Simulation summary

Formula & Space group & Method & E$_{f}$ [eV atom⁻¹] \\
\hline
Nb$_{9}$Zn$_{3}$Ga$_{2}$C$_{4}$ & P$\bar{6}$m2 & r2SCAN & -0.4 \\